DFT results

Cs2Te2 in No. 55, N_Te defect; r2SCAN+rVV10 with HSE06 band edges; (+/0) level relative to the valence band maximum 0.36 eV; (+/0) level's depth below the conduction band minimum 1.47 eV; (0/-) level relative to the valence band maximum 1.22 eV; (0/-) level's depth below the conduction band minimum 0.61 eV
rutile-type RhO2, (101)-oriented surface, O termination above Rh; r²SCAN; azimuthally averaged tensile surface stress 1.1 N/m
LuAgSn in No. 189, (10-10)-oriented surface, Ag termination above Sn and, on the other side, LuAgSn termination above Ag; r²SCAN; average surface formation energy 1.25 J/m^2; mean surface stress (f_xx + f_yy)/2 (tension positive) 1.1 N/m
tetragonal perovskite SrTaO2N, (100)-oriented surface, O termination above SrTaN, from the bulk band edges; r²SCAN; ionization energy 4.76 eV
AlV3O9 in No. 15, (100)-oriented surface, half a plane of Al termination above O, from the bulk band edges; HSE; ionization energy 9.28 eV
InGaS3 in No. 36, Mg_In defect; r2SCAN+rVV10 with HSE06 band edges (remark: further charges may be stable); number of unpaired electrons per defect of charge +3 0.00; number of unpaired electrons per defect of charge +1 0.00; number of unpaired electrons per defect of charge 0 1; number of unpaired electrons per defect of charge -1 0.00
BiCu3S4 in I-42m, (001) surface, ending in half a plane of Cu over 2 S; r²SCAN; work function 5.62 eV
chalcopyrite AgGaTe2, v_Te^0 defect, in the tellurium-rich limit; r2SCAN+rVV10; defect formation energy 2.42 eV
Cs2Te3 in No. 36, F_Te defect, on the 8b lattice site at 0.25, 0.33, 0.85; r2SCAN+rVV10 with HSE06 band edges; full width at half maximum of the emission band at room temperature for electron capture at charge +1 0.27 eV
zinc-blende SiGe in F-43m, P on Si's site next to interstitial F, an ordered alloy; r²SCAN (remark: P_Si–F_i(+2) can rearrange into a lower defect); (2+/0) level relative to the valence band maximum -0.16 eV
Sr7GeN6 in No. 60, C_N defect, 8d site (0.04, 0.4, 0.36); r2SCAN with HSE06 band edges; no-phonon line energy for hole trapping by the defect in charge state -1 1.48 eV; E_rel (h⁺ capture at q = -1) 0.46 eV; mean phonon energy ħω for hole capture at q = -1 45 meV; lower bound on the Huang–Rhys factor S for hole capture in charge state -1 10.2; classical barrier for nonradiative hole capture in charge state -1 0.57 eV; free-to-bound emission peak (radiative hole capture, initial q = -1) 1.02 eV
Al5C3N in No. 186, O_N defect; DD-RSH-CAM; (+/0) level relative to the valence band maximum 1.86 eV; (+/0) level's depth below the conduction band minimum 0.03 eV
pyrite-type GeN2 in No. 205, v_N defect; r2SCAN with HSE06 band edges; full width at half maximum of the emission band at room temperature for hole capture at charge -2 0.44 eV
clinopyroxene CaMgGe2O6, (110)-oriented surface, O termination above Mg, from the bulk band edges; HSE; ionization energy 8.46 eV
cubic In2O3, Mg_In–C_O; r²SCAN (remark: C_O–Mg_In(+5) may not be converged; C_O–Mg_In(+3) has rearranged away from the named sites); (5+/3+) level relative to the valence band maximum 1.03 eV
CaCrP2O7 in P-1, (001) surface, ending in O over O, from the bulk band edges; HSE; ionization energy 6.53 eV